DFT results

Task: estimate the EV93 result for Hf2 Pt1 S1 Se5 in P3m1, no. 156.
Answer: electron band mass 0.52 m0

Q: What does DFT (PBEsol) give for AgHgBiF6 in P3 (remark: doubtful)?
A: The electron band mass is 2.26 m0.

Q: What does DFT (PBEsol) give for Cl6 Cs2 Ir1 Na1 in P-3m1, no. 164 (remark: doubtful)?
A: The electron band mass is 1.44 m0.

Task: estimate the SOGGA result for Ca1 Hf3 O8 Sr1 in Cm, no. 8.
Answer: electron band mass 1.08 m0

Q: What does EV93 give for Al1 O6 Sc1 Y2 in R-3, no. 148?
A: The electron band mass is 1.15 m0.

Q: What does DFT (r2SCAN) give for BaSrPF in P4/nmm?
A: The electron band mass is 0.69 m0.

Task: estimate the HSE03 result for LaInS2 in R-3m.
Answer: electron band mass 1.13 m0

Q: What does DFT (LDA) give for Mg2 S3 Se1 Sr2 in Pmm2, no. 25?
A: The electron band mass is 0.46 m0.

Q: What does DFT (PBEsol) give for Mg1 Pb1 S1 Se1 in C2/m, no. 12?
A: The electron band mass is 0.28 m0.

Q: What does DFT (r2SCAN) give for Ga1 Li1 O4 Zn2 in I-42m, no. 121?
A: The electron band mass is 0.30 m0.

Task: estimate the DFT (PBEsol) result for Ag1 Au1 Ca2 O4 in C2/m, no. 12 (remark: doubtful).
Answer: electron band mass 0.52 m0

Q: What does DFT (PBEsol) give for Li1 Sb1 Sr1 in P4/nmm, no. 129 (remark: doubtful)?
A: The electron band mass is 0.15 m0.

Q: What does DFT (LDA) give for BaLuO6Cl in P312?
A: The electron band mass is 0.58 m0.

Q: What does DFT (r2SCAN) give for MnAl2S2Se2 in P1 (remark: doubtful)?
A: The electron band mass is 1.32 m0.

Q: What does r2SCAN+rVV10 give for CaMgIn2I6 in Pm (remark: doubtful)?
A: The electron band mass is 0.56 m0.

Q: What does hybrid DFT (HSE06) give for Al4 As2 Ga1 Sb3 in R3m, no. 160?
A: The electron band mass is 0.10 m0.

Task: estimate the WC result for Cd5 Mg1 S4 Se2 in Cm, no. 8.
Answer: electron band mass 0.13 m0

Q: What does BEEF-vdW give for As2 S1 Te2 in R-3m, no. 166?
A: The electron band mass is 0.10 m0.

Q: What does DFT (r2SCAN) give for Hg1 Mg1 Te4 Zn2 in Pm, no. 6?
A: The electron band mass is 0.09 m0.

Q: What does DFT (r2SCAN) give for Br3 Ca1 Sb1 Sr2 in P4/mmm, no. 123?
A: The electron band mass is 0.42 m0.

Q: What does TASK give for Al1 Cl6 Cs2 Li1 in Fm-3m, no. 225?
A: The electron band mass is 0.66 m0.

Task: estimate the r2SCAN+D3(BJ)-ATM result for Cs2 In1 Sc1 Te4 in C2, no. 5.
Answer: electron band mass 0.64 m0

Task: estimate the mTASK result for Br2 I2 In1 K1 Rb2 in P2/m, no. 10 (remark: doubtful).
Answer: electron band mass 0.80 m0

Q: What does MVS give for Cl3 H3 S1 Se2 Zr3 in Cm, no. 8 (remark: doubtful)?
A: The electron band mass is 1.00 m0.

Q: What does r2SCAN+D3(BJ)-ATM+SOC give for Ba1 Rb2 S4 Th1 in P2/m, no. 10?
A: The electron band mass is 0.73 m0.

Task: estimate the revTPSS result for LiNbO3-type MgTiO3 in R3c, no. 161.
Answer: electron band mass 1.85 m0

Task: estimate the SCAN+rVV10 result for CaMg2S3 in Immm.
Answer: electron band mass 0.45 m0

Q: What does DFT (PBEsol) give for F6 Fr1 Os1 in R-3m, no. 166 (remark: doubtful)?
A: The electron band mass is 5.33 m0.

Q: What does SCAN+rVV10 give for Al1 Ga1 O4 Po1 in I-4m2, no. 119?
A: The electron band mass is 0.48 m0.

Q: What does vdW-DF3-opt1 give for Ga1 Nb1 Pt1 in F-43m, no. 216?
A: The electron band mass is 0.10 m0.

Task: estimate the DFT (r2SCAN) result for As2 Ca1 Mg1 Rb2 in P-4m2, no. 115.
Answer: electron band mass 0.19 m0

Q: What does r2SCAN+D3(BJ) give for Cd2 Mg2 S3 Te1 in Cm, no. 8?
A: The electron band mass is 0.21 m0.